{"formula": "K2CuF4 (potassium tetrafluorocuprate(II))", "sg": "Cmce", "xc": "r²SCAN+U", "remark": "the magnetic order is undecided", "net magnetic moment μ [μB per atom]": 0.14}
{"formula": "Al6Ge5", "sg": "R-3c", "xc": "DFT (r2SCAN)", "heat of formation [eV/atom]": 0.05}